First-principles data

Crystal	Symmetry	Method	Remark	Frequency of the lowest Γ-point optical mode (negative values denote imaginary frequencies) [cm^-1]
Cd2RaAs2	P-3m1, trigonal	GGA-PBEsol	-	53.48
AlCo3Nb2	P6_3/mmc, hexagonal	MACE-MPA-0 (machine-learned potential)	-	72.60
Al4CuAg2Ir	P3m1, trigonal	PET-OMat-S (machine-learned potential)	-	34.34
ScHfTi2Sb2	I4mm	SevenNet-l3i5 (machine-learned potential)	-	79.19
ZrLa2CaO6	P2_1/c, monoclinic	GGA-PBEsol	-	69.84
Cu2SiSSe2	Cmc2_1, orthorhombic	GGA-PBEsol	-	54.22
ZnRu3Si2	P4/mmm, tetragonal	PET-MAD-S 1.6 (machine-learned potential)	-	69.03
InZnVF6	P312	GGA-PBEsol	-	-729.2
CrMo3	P4/mmm, tetragonal	PET-OMat-S (machine-learned potential)	-	135.2
Al3CuRu2	P4/nmm, tetragonal	SevenNet-l3i5 (machine-learned potential)	-	86.96
ordered Ga0.2Al0.8N	I-4, tetragonal	PET-MAD-S 1.6+D3(BJ) (machine-learned potential)	-	257.7
HgSbP	P3m1, trigonal	r²SCAN	doubtful: it relaxed to a cell whose proportions differ from the given one's by over 8%	45.95
Ga2Au2ScY	P-3m1, trigonal	SevenNet-0 (machine-learned potential)	-	18.98
Al2InC	P6_3/mmc, hexagonal	GGA-PBEsol	-	41.58
Zn2HgTe3	Cc, monoclinic	MACE-MPA-0 (machine-learned potential)	-	28.13
Ba3Ag2Zn4	C2/m	PET-OMAD-S (machine-learned potential)	-	46.36